PbCoNb [F$\bar{4}$3m] by PBE → m$_{e}$* 1.49 m0
In$_{3}$Se$_{2}$S [Cm], two-dimensional structure, 2-layer slab by optB88-vdW → m$_{e}$* 0.17 m0
Sn$_{3}$Zr$_{2}$S$_{5}$Se$_{5}$ [P3m1] by PBE+D3(BJ) → m$_{e}$* 0.57 m0
Zr$_{2}$SrBaO$_{6}$ [Amm2] by PBE → m$_{e}$* 0.56 m0
BaPbTi2O6 [I4mm] by LDA (remark: doubtful) → m$_{e}$* 0.62 m0
NaRb$_{6}$Cs$_{5}$O$_{12}$ [Pmm2] by r2SCAN → m$_{e}$* 0.90 m0
1T-HfS$_{2}$ by PBE+D3(BJ) → m$_{e}$* 0.56 m0
WMoSe3Te [Pmn21] by PBE+D3(BJ) (remark: doubtful) → m$_{e}$* 0.46 m0